{"formula": "amorphous oxide with a metal composition of In:Ga:Zn = 10:1:1", "case": "O atom (bonded to 3 In and 1 Zn; 3.36 Å from the defect) at an O vacancy holding one H (charge +1; as H on metal; the missing O was bonded to 4 In; nearest metals In at 2.0 Å, In at 2.5 Å, In at 2.6 Å, In at 3.4 Å and In at 4.2 Å)", "xc": "r2SCAN meta-GGA", "remark": "not checked against measurements; a learned potential made the glass; without the cell's charged background, about 0.2 eV higher per unit of positive charge; with the core hole its sign may differ", "initial-state oxygen 1s core-electron binding energy minus its mean value in the film without defects [eV]": -0.11, "O 1s BE shift (initial state only, same atom, defective minus pristine) [eV]": -0.08}
{"formula": "amorphous ternary oxide containing gallium and zinc in a mole ratio of 1 to 1", "case": "O atom (bonded to 4 Zn; 3.07 Å from the defect) at an O vacancy holding one H (charge -1; as H on metal; the missing O was bonded to 2 Ga and 1 Zn; nearest metals Ga at 1.9 Å, Zn at 2.1 Å, Ga at 2.6 Å, Zn at 3.0 Å and Zn at 3.1 Å)", "xc": "r2SCAN meta-GGA", "remark": "not checked against measurements; a learned potential made the glass; metals trap two of the electrons; without the cell's charged background, about 0.2 eV higher per unit of positive charge; with the core hole its sign may differ", "initial-state oxygen 1s core-electron binding energy minus its mean value in the film without defects [eV]": -0.51, "O 1s BE shift (initial state only, same atom, defective minus pristine) [eV]": 0.07}
{"formula": "amorphous oxide with a metal composition of In:Ga:Zn = 5:1:6", "case": "O atom (bonded to 2 In, 1 Ga and 1 Zn; 3.04 Å from the defect) at interstitial H (charge -1; as H on metal; nearest metals In at 1.9 Å, In at 2.1 Å, Zn at 2.7 Å, Zn at 2.9 Å and In at 3.1 Å)", "xc": "r2SCAN meta-GGA", "remark": "not checked against measurements; a learned potential made the glass; usually not the lowest form at this charge; without the cell's charged background, about 0.2 eV higher per unit of positive charge; with the core hole its sign may differ", "initial-state oxygen 1s core-electron binding energy minus its mean value in the film without defects [eV]": 0.15, "O 1s BE shift (initial state only, same atom, defective minus pristine) [eV]": -0.08}
{"formula": "amorphous oxide with a metal composition of In:Ga:Zn = 1:4:1", "case": "O atom (bonded to 3 Ga; 3.94 Å from the defect) at interstitial H (charge +1; as a hydroxyl; nearest metals Zn at 2.4 Å, Ga at 2.6 Å, In at 2.7 Å, Ga at 2.9 Å and Ga at 3.3 Å)", "xc": "r2SCAN meta-GGA", "remark": "not checked against measurements; a learned potential made the glass; without the cell's charged background, about 0.2 eV higher per unit of positive charge; with the core hole its sign may differ", "initial-state oxygen 1s core-electron binding energy minus its mean value in the film without defects [eV]": 0.40, "O 1s BE shift (initial state only, same atom, defective minus pristine) [eV]": 0.02}
{"formula": "amorphous oxide with a metal composition of In:Ga:Zn = 2:3:1", "case": "O atom (neighbours Ga at 1.84 Å (which has 4 O), Zn at 1.90 Å (4 O), In at 2.05 Å (3 O); 2.58 Å from the defect) at an O vacancy holding one H (charge -1; as H on metal; the missing O was bonded to 3 In; nearest metals In at 1.8 Å, In at 2.3 Å, In at 2.5 Å, Zn at 2.9 Å and Ga at 3.0 Å)", "xc": "r2SCAN meta-GGA", "remark": "not checked against measurements; a learned potential made the glass; metals trap two of the electrons, and in HSE06 such forms are almost never as stable as charge +1; without the cell's charged background, about 0.2 eV higher per unit of positive charge; with the core hole its sign may differ", "initial-state oxygen 1s core-electron binding energy minus its mean value in the film without defects [eV]": -0.25, "O 1s BE shift (initial state only, same atom, defective minus pristine) [eV]": 0.41}
{"formula": "amorphous ternary oxide containing indium and zinc in a mole ratio of 1 to 5", "case": "O atom (bonded to 4 Zn; 2.84 Å from the defect) at an O vacancy holding one H (charge +1; as H on metal; the missing O was bonded to 2 In and 1 Zn; nearest metals Zn at 2.0 Å, In at 2.1 Å, In at 2.5 Å, Zn at 2.8 Å and Zn at 3.2 Å)", "xc": "r2SCAN meta-GGA", "remark": "not checked against measurements; a learned potential made the glass; without the cell's charged background, about 0.2 eV higher per unit of positive charge; with the core hole its sign may differ", "initial-state oxygen 1s core-electron binding energy minus its mean value in the film without defects [eV]": 0.20, "O 1s BE shift (initial state only, same atom, defective minus pristine) [eV]": 0.31}
{"formula": "amorphous ternary oxide containing indium and gallium in a mole ratio of 1 to 5", "case": "O atom (bonded to 1 In and 2 Ga; 2.84 Å from the defect) at interstitial H (charge -1; as H on metal; nearest metals Ga at 1.5 Å, Ga at 2.6 Å, Ga at 2.7 Å, In at 2.8 Å and Ga at 3.1 Å)", "xc": "r2SCAN meta-GGA", "remark": "not checked against measurements; a learned potential made the glass; usually not the lowest form at this charge; includes a lasting rearrangement of the glass; without the cell's charged background, about 0.2 eV higher per unit of positive charge; with the core hole its sign may differ", "initial-state oxygen 1s core-electron binding energy minus its mean value in the film without defects [eV]": -0.22, "O 1s BE shift (initial state only, same atom, defective minus pristine) [eV]": 0.24}
{"formula": "amorphous In2O3", "case": "O atom (bonded to 4 In; 3.43 Å from the defect) at interstitial H (charge +1; as a hydroxyl; nearest metals In at 2.7 Å, In at 2.7 Å, In at 2.7 Å, In at 3.2 Å and In at 3.8 Å)", "xc": "r2SCAN meta-GGA", "remark": "not checked against measurements; a learned potential made the glass; the structure isn't a minimum in HSE06; without the cell's charged background, about 0.2 eV higher per unit of positive charge; with the core hole its sign may differ", "initial-state oxygen 1s core-electron binding energy minus its mean value in the film without defects [eV]": -0.57, "O 1s BE shift (initial state only, same atom, defective minus pristine) [eV]": 0.06}
{"formula": "amorphous ternary oxide containing indium and gallium in a mole ratio of 2 to 1", "case": "O atom (bonded to 1 In and 2 Ga; 3.67 Å from the defect) at interstitial H (charge +1; as a hydroxyl; nearest metals In at 2.5 Å, In at 2.6 Å, In at 2.8 Å, Ga at 2.9 Å and In at 3.0 Å)", "xc": "r2SCAN meta-GGA", "remark": "not checked against measurements; a learned potential made the glass; includes a lasting rearrangement of the glass; without the cell's charged background, about 0.2 eV higher per unit of positive charge; with the core hole its sign may differ", "initial-state oxygen 1s core-electron binding energy minus its mean value in the film without defects [eV]": 0.16, "O 1s BE shift (initial state only, same atom, defective minus pristine) [eV]": 0.00}
{"formula": "amorphous In-Ga-Zn oxide (In:Ga:Zn = 1:3:2)", "case": "O atom (neighbours Ga at 1.85 Å (which has 4 O), Ga at 1.90 Å (4 O), Zn at 2.19 Å (5 O), Ga at 2.26 Å (5 O); 3.11 Å from the defect) at an O vacancy with one H 3.9 Å away (charge -1; as H on metal; the missing O was bonded to 1 Ga and 3 Zn; the metals nearest to the vacant site are Ga at 1.6 Å, Zn at 1.6 Å, Ga at 2.0 Å, Ga at 3.2 Å and Ga at 3.3 Å)", "xc": "r2SCAN meta-GGA", "remark": "not checked against measurements; a learned potential made the glass; it may ionize in a larger cell; metals trap two of the electrons, and in HSE06 such forms are almost never as stable as charge +1; without the cell's charged background, about 0.2 eV higher per unit of positive charge; with the core hole its sign may differ", "initial-state oxygen 1s core-electron binding energy minus its mean value in the film without defects [eV]": 0.02, "O 1s BE shift (initial state only, same atom, defective minus pristine) [eV]": -0.52}
{"formula": "amorphous oxide with a metal composition of In:Ga:Zn = 1:1:2", "case": "O atom (bonded to 2 In and 2 Zn; 3.01 Å from the defect) at interstitial H (charge -1; as a hydroxyl; nearest metals Zn at 2.5 Å, Zn at 2.6 Å, Zn at 2.6 Å, Zn at 2.6 Å and In at 2.7 Å)", "xc": "r2SCAN meta-GGA", "remark": "not checked against measurements; a learned potential made the glass; it may ionize in a larger cell; metals trap two of the electrons, and in HSE06 such forms are almost never as stable as charge +1; includes a lasting rearrangement of the glass; without the cell's charged background, about 0.2 eV higher per unit of positive charge; with the core hole its sign may differ", "initial-state oxygen 1s core-electron binding energy minus its mean value in the film without defects [eV]": -0.10, "O 1s BE shift (initial state only, same atom, defective minus pristine) [eV]": -0.14}
{"formula": "amorphous ternary oxide containing indium and zinc in a mole ratio of 1 to 3", "case": "O atom (bonded to 1 In and 3 Zn; 3.06 Å from the defect) at an O vacancy holding one H (charge -1; as H on metal; the missing O was bonded to 1 In and 3 Zn; nearest metals Zn at 1.5 Å, Zn at 1.9 Å, In at 2.2 Å, Zn at 2.7 Å and Zn at 2.9 Å)", "xc": "r2SCAN meta-GGA", "remark": "not checked against measurements; a learned potential made the glass; it may ionize in a larger cell; metals trap two of the electrons, and in HSE06 such forms are almost never as stable as charge +1; without the cell's charged background, about 0.2 eV higher per unit of positive charge; with the core hole its sign may differ", "initial-state oxygen 1s core-electron binding energy minus its mean value in the film without defects [eV]": -0.16, "O 1s BE shift (initial state only, same atom, defective minus pristine) [eV]": -0.12}
{"formula": "amorphous In-Zn oxide (In:Zn = 5:1)", "case": "O atom (bonded to 3 In; to 4 In without the defect; 3.31 Å from the defect) at interstitial H (charge -1; as a hydroxyl; nearest metals Zn at 2.4 Å, In at 2.6 Å, In at 2.9 Å, In at 3.0 Å and In at 3.0 Å)", "xc": "r2SCAN meta-GGA", "remark": "not checked against measurements; a learned potential made the glass; the structure isn't a minimum in HSE06; it may ionize in a larger cell; metals trap two of the electrons, and in HSE06 such forms are almost never as stable as charge +1; includes a lasting rearrangement of the glass; without the cell's charged background, about 0.2 eV higher per unit of positive charge; with the core hole its sign may differ", "initial-state oxygen 1s core-electron binding energy minus its mean value in the film without defects [eV]": -0.56, "O 1s BE shift (initial state only, same atom, defective minus pristine) [eV]": -0.26}
{"formula": "amorphous Ga-Zn oxide (Ga:Zn = 5:1)", "case": "O atom (bonded to 3 Ga; 2.97 Å from the defect) at an O vacancy holding one H (charge +1; as H on metal; the missing O was bonded to 3 Ga; nearest metals Ga at 1.9 Å, Ga at 2.0 Å, Ga at 2.3 Å, Ga at 3.4 Å and Ga at 3.4 Å)", "xc": "r2SCAN meta-GGA", "remark": "not checked against measurements; a learned potential made the glass; without the cell's charged background, about 0.2 eV higher per unit of positive charge; with the core hole its sign may differ", "initial-state oxygen 1s core-electron binding energy minus its mean value in the film without defects [eV]": 0.14, "O 1s BE shift (initial state only, same atom, defective minus pristine) [eV]": -0.11}
{"formula": "amorphous oxide with a metal composition of In:Ga:Zn = 4:1:1", "case": "O atom (of a hydroxyl; neighbours Ga at 1.92 Å (which has 5 O), In at 2.08 Å (5 O); H at 0.980 Å; 0.98 Å from the defect) at interstitial H (charge +1; as a hydroxyl; nearest metals Zn at 2.3 Å, Ga at 2.5 Å, In at 2.6 Å, In at 3.4 Å and In at 3.4 Å)", "xc": "r2SCAN meta-GGA", "remark": "not checked against measurements; a learned potential made the glass; includes a lasting rearrangement of the glass; without the cell's charged background, about 0.2 eV higher per unit of positive charge; with the core hole its sign may differ", "initial-state oxygen 1s core-electron binding energy minus its mean value in the film without defects [eV]": 0.79, "O 1s BE shift (initial state only, same atom, defective minus pristine) [eV]": 0.96}
{"formula": "amorphous InGaZnO4", "case": "O atom (bonded to 2 In, 1 Ga and 1 Zn; 3.88 Å from the defect) at an O vacancy with one H 2.2 Å away (charge -1; as H on metal; the missing O was bonded to 1 In, 1 Ga and 1 Zn; the metals nearest to the vacant site are In at 1.6 Å, Ga at 1.7 Å, Zn at 2.5 Å, Zn at 2.7 Å and Ga at 3.7 Å)", "xc": "r2SCAN meta-GGA", "remark": "not checked against measurements; a learned potential made the glass; metals trap two of the electrons, and in HSE06 such forms are almost never as stable as charge +1; without the cell's charged background, about 0.2 eV higher per unit of positive charge; with the core hole its sign may differ", "initial-state oxygen 1s core-electron binding energy minus its mean value in the film without defects [eV]": -0.10, "O 1s BE shift (initial state only, same atom, defective minus pristine) [eV]": -0.32}